## monoclinic Mn2O8V3 (C2/m)
r2SCAN+U results
44 component of the elastic stiffness tensor in Voigt notation: 74.7 GPa
55 component of the elastic stiffness tensor in Voigt notation: 55.8 GPa
66 component of the elastic stiffness tensor in Voigt notation: 28.3 GPa
15 component of the elastic stiffness tensor in Voigt notation: 14.2 GPa
25 component of the elastic stiffness tensor in Voigt notation: -7.7 GPa
35 component of the elastic stiffness tensor in Voigt notation: -50.9 GPa

## PtAg6Au (P4/mmm)
r2SCAN results
11 component of the elastic stiffness tensor in Voigt notation: 155 GPa
12 component of the elastic stiffness tensor in Voigt notation: 111 GPa
13 component of the elastic stiffness tensor in Voigt notation: 111 GPa
33 component of the elastic stiffness tensor in Voigt notation: 154 GPa
44 component of the elastic stiffness tensor in Voigt notation: 54.9 GPa
66 component of the elastic stiffness tensor in Voigt notation: 54.0 GPa

## triclinic C30H30Er2N2O16 (P-1)
r2SCAN+rVV10 results
24 component of the elastic stiffness tensor in Voigt notation: 1.7 GPa
25 component of the elastic stiffness tensor in Voigt notation: 0.8 GPa
26 component of the elastic stiffness tensor in Voigt notation: 12.9 GPa
34 component of the elastic stiffness tensor in Voigt notation: -1.9 GPa
35 component of the elastic stiffness tensor in Voigt notation: 0.5 GPa
36 component of the elastic stiffness tensor in Voigt notation: -11.6 GPa

## Na6Zn(SO4)4·2H2O (P-1)
r2SCAN results
11 component of the elastic stiffness tensor in Voigt notation: 68.0 GPa
12 component of the elastic stiffness tensor in Voigt notation: 20.7 GPa
13 component of the elastic stiffness tensor in Voigt notation: 35.6 GPa
22 component of the elastic stiffness tensor in Voigt notation: 71.7 GPa
23 component of the elastic stiffness tensor in Voigt notation: 27.6 GPa
33 component of the elastic stiffness tensor in Voigt notation: 93.4 GPa